* Mo(110) (clean surface), F atom (bonded to C, and to Mo of the surface; F-C 1.45 Å, F-surface Mo 2.34 Å; one of 2 alike) of intact adsorbed hexafluorobutadiene, areal coverage of 0.89 per square nanometer: PBEsol ΔSCF on r2SCAN+rVV10 geometries (remark: not checked against measurements; at best metastable, as a reacted form is lower) F 1s core-electron binding energy (CEBE) shift vs. isolated C$_4$F$_6$ (F attached to C, 1.31 Å from the adjacent heavy atom), with the work function of the surface without adsorbate added -4.15 eV
* dried amorphous SiO2, with strained, exposed Si and 1.4 free OH per nm², W atom (in F5W; bonded to 5 F, and to O of the surface) of reacted WF6 (split into F5W (on O) and F (on Si)), coverage 0.69 per nm²: r2SCAN+rVV10 (remark: one small patch, and a learned potential made the glass; the surface is metastable, as it has a lower form; other products may be lower) minimum W–F bond length 1.84 Å, longest W–F bond 1.88 Å, tungsten–oxygen bond distance to the surface 1.83 Å, height h above the top non-H atom of the adsorbate-free slab 0.3 Å
* a-LaAlO$_3$, reaction La-O + NH3 → La-NH2 + H-O of one molecule with one La-O bond, for cleavage of one 2.28 Å bond selected for a low transition-state energy, where the attacked La has 6 O neighbors and the departing O has 3 La neighbors, with angles of 103° and 114° to the bond at that O: PBE0-D3(BJ) on r2SCAN+rVV10 geometries (remark: the same calculation in r2SCAN+rVV10 missed its lab check on reaction energies; a learned potential made the glass; other bonds change too; the search is unsure in glasses with a metal; the attacked bond doesn't fully break) reaction energy relative to the gas-phase molecule and the pristine glass (negative = exothermic) -0.62 eV
* gaseous tris(acetylacetonato)aluminium (Al(acac)3), C atom (bonded to 3 H and C; one of 6 alike), gas phase, single molecule: r2SCAN on r2SCAN+rVV10 geometries ground-state Bader charge of C 0.00 e, Bader charge on C in the core-hole state, including the charge of the hole -1.14 e